| Formula | Symmetry | System | Functional | Remark | Result |
|---|---|---|---|---|---|
| OsSi | No. 221 | suspended (100)-oriented film, 0.44 nm in thickness,, 3 atomic layers, Si-terminated on both sides, T = 300 K, transport along [010] | PBEsol + non-self-consistent spin-orbit coupling on rescaled r²SCAN geometries | not checked against measurements | ballistic conductance per width (Fermi level shifted by -0.2 eV) 5.45 G₀/nm; ballistic conductance per width (Fermi level shifted by -0.1 eV) 4.15 G₀/nm; ballistic conductance per width (Fermi level shifted by +0.1 eV) 4.55 G₀/nm; ballistic conductance per width (Fermi level shifted by +0.2 eV) 4.63 G₀/nm |
| zinc-blende CdTe | F-43m | Ir on Cd's site | r²SCAN+rVV10 with HSE06 band edges | a charge may not be stable; such peaks were too low in GaN | emission peak if radiative (electron capture at charge +2) 1.04 eV |
| Y- and V-codoped o-HfO2 (Pca2₁), Y at 9.38% and V at 9.38% of the cation sublattice | - | at zero stress, one Hf26Y3V3O64 SQS realization, spatially uniform switching, roles of polar and spacer layers exchanged | r²SCAN+rVV10 | not checked against measurements; another path to the same state is lower | switching barrier 49.5 meV per formula unit |
| Al- and Ta-codoped o-Hf0.5Zr0.5O2 (Pca2₁), Al at 6.25% and Ta at 6.25% of the cation sublattice | - | (001) epitaxial film, biaxial strain of -2%, alloy modelled by one Hf14Zr14Al2Ta2O64 SQS, spatially uniform switching where the spacer layers turn polar and the polar layers turn into spacers | r²SCAN+rVV10 | this method missed its lab check; real films switch at far lower fields | intrinsic coercive field from the path's steepest slope (forward) 15.3 MV/cm; intrinsic coercive field from the path's steepest slope (backward) 13.3 MV/cm |
| non-crystalline In-Ga oxide of metal composition In:Ga = 2:1 | - | In atom (bonded to 6 O; 3.41 Å from the defect) at an O vacancy holding one H (charge -1; as H on metal; the missing O was bonded to 2 In and 1 Ga; nearest metals Ga at 1.5 Å, In at 2.0 Å, In at 2.6 Å, In at 3.2 Å and Ga at 3.2 Å) | r²SCAN | such values missed their lab check, which had only other elements; a learned potential made the glass; it may ionize in a larger cell; metals trap two of the electrons, and in HSE06 such forms are almost never as stable as charge +1; the sign means little, as η is near 1 | quadrupole coupling C_Q of ¹¹⁵In -187 MHz; field-gradient asymmetry η 0.90 |
| silicon monovacancy near the interface of Si4O5N2 with the (001) face of silicon | - | site bonded to 1 O + 3 Si, 1.0 Å into Si from interface 1 | r²SCAN | one site in one model; shallow levels aren't counted | stable charge with the Fermi level at the VBM of Si 1 e; stable charge with the Fermi level at the CBM of Si 0.00 e |
| aqueous oxidation of the Si-H bond of Si(SiH3)(OH)2-H (a cluster model of silicon) by peracetic acid with HF | - | 3 extra explicit H2O, preassociated etchant at 1 mol/L, multistep oxidation | LC-ωPBE-D3(BJ)/SMD//B3LYP-D4 | this method missed its lab check | Gibbs energy of the reactant complex relative to the separated reactants (25 °C) 13.8 kJ/mol; Gibbs energy of the first transition state relative to the separated reactants (Si-O forms and 3 H transfers, 25 °C) 61.8 kJ/mol; Gibbs energy of the intermediate relative to the separated reactants (adduct, 25 °C) 46.0 kJ/mol; Gibbs energy of the second transition state relative to the separated reactants (H-O forms, Si-H breaks, O-O breaks and 4 H transfers, 25 °C) 116.4 kJ/mol; Gibbs energy of the product complex relative to the separated reactants (25 °C) -464.5 kJ/mol |
| zincblende AlAs | - | defect pair of a substitutional O impurity at the As site and a H interstitial, charge 0, atom: Al with 1 H at 1.87 Å, 1 O at 1.96 Å and 3 As at 2.55 to 2.59 Å, 1.9 Å from the defect | PBEsol ΔSCF on r²SCAN geometries | such values missed their lab check, which had only other elements; one k-point can split like atoms by about 0.3 eV | core-level Al 2p binding-energy shift (relative to the perfect crystal) 0.85 eV |
| amorphous-phase InGaZnO4 | - | O atom (bonded to 3 In and 1 Ga; to 2 In and 1 Ga without the defect; 3.33 Å from the defect) at interstitial H (charge +1; as a hydroxyl; nearest metals Ga at 2.6 Å, In at 2.7 Å, In at 2.7 Å, Ga at 3.0 Å and Zn at 3.4 Å) | r²SCAN | such values missed their lab check; a learned potential made the glass; includes a lasting rearrangement of the glass | quadrupole coupling C_Q of ¹⁷O 3.58 MHz; field-gradient asymmetry η 0.25 |
| β-Si3N4 | - | substitutional Pd impurity at the Si site, charge -2, spin 1, about Cs symmetry, nucleus: Si with 4 N at 1.66 to 1.75 Å, 3.19 Å from the atom with the most spin, mean of 2 alike | HSE | the isotropic part lacks core polarization | principal ²⁹Si hyperfine value (smallest in size) 2.93 MHz; principal ²⁹Si hyperfine value (middle in size) 4.54 MHz; principal ²⁹Si hyperfine value (largest in size) 5.29 MHz |
| near-interface N vacancy in Si3N4/Si(001) | - | d = 0.5 Å into Si from interface 2, 3 bonded Si neighbours | HISS | one site in one model; the carrier is trapped on other atoms nearby; its rebonding leaves an atom further out short of a bond; not converged with the cell's size; the same calculation in HSE06 missed its lab check | effective correlation energy U (charge 0) 0.63 eV |
| the reaction Sc(acac)3* → Sc(CH3C(O)CHC(CH2)O)(acac)2* + H* on Al/Sc-terminated Al3Sc(111) precovered with 4.9 CH3 per nm² | - | 2.03 nm² cell, acac: acetylacetonate | harmonic transition-state theory on rev-vdW-DF2 | this method missed its lab check on clean surfaces' barriers; may be too fast, as any rise to the separated fragments isn't counted | log10 of the forward rate constant in s⁻¹ (200 °C) 2.8; log10 of the forward rate constant in s⁻¹ (300 °C) 4.6; log10 of the forward rate constant in s⁻¹ (400 °C) 5.9 |
| (110) face of tungsten, initially clean, with 14.2 O per nm² added | - | one impact of a neutral 15 eV Ar atom, incident along the normal, aimed at a point 0.1 Å from the middle of the widest gap between the top atoms, on a line that passes 1.47 Å from O 1.2 Å above the top and 1.59 Å from O 1.2 Å above the top, slab at 0 K, at the moment of the greatest force on the projectile | r²SCAN | not checked against measurements; one trajectory, not a mean | potential energy (relative to the slab at rest and the projectile far away) 10.90 eV |
| Cl-covered Si0.5Ge0.5(100) surface (2×1, 1 Cl on each dimer atom) | - | etch step (*Si)2GeCl2 + HCl(g) → (*Si)GeCl3 + *SiH (HCl breaking the Ge-Si back bond; once the site has reacted with 1 HCl), 1.22 nm² slab cell, reaction at the Ge with starting bonds of 2.17 and 2.19 Å to Cl and 2.41 and 2.43 Å to Si, of which the 2.43 Å one is cleaved | r²SCAN+rVV10 | includes the strain of a crowded layer; its k-points omit Γ, so the gap may be too wide; one random arrangement of the alloy | highest occupied level of the slab (before the step, relative to vacuum) -6.32 eV; lowest unoccupied level of the slab (before the step, relative to vacuum) -4.85 eV |
| an extra In atom in amorphous SiOₓ with x = 1.75 | - | charge 0, mean over cells' lowest sites | DD-PBE0 on r²SCAN geometries | not checked against measurements; the glass is a bond-switching model | solution energy (against a free In atom) -0.08 eV |
| grain boundary diffusion of Si along the Σ5 (210)[001] symmetric tilt grain boundary in fcc Al | - | - | GGA-PBEsol | the same calculation in r2SCAN missed its lab check | energy of the substitutional Si above the most stable state of Si there 0.03 eV; energy of the pair of substitutional Si and a vacancy on Al sites above the most stable state of Si there 0.45 eV; energy of the Si interstitial or interstitialcy above the most stable state of Si there 0.00 eV |